Calculated properties

crystal  symmetry  case  method  (001) out-of-plane strain [%]
CaPdAl6  P4/mmm  -0.8% biaxial strain in the (001) plane  r²SCAN  0.911
intermetallic FeCoNi2  P4/mmm  (001) in-plane biaxial strain of -1%  r²SCAN  0.969
PbGeTe4  I422  (001) in-plane biaxial strain of +0.5%  r²SCAN  -0.454
SiSe2  I-42d  (001) in-plane biaxial strain of +2.4%  r²SCAN  -2.500